{"formula": "tetragonal Rb₂NiH₄(100) surface", "sg": "I4/mmm, tetragonal", "case": "8.8 Å thick film", "xc": "PBEsol", "theoretical minimum direct band gap [eV]": 1.375}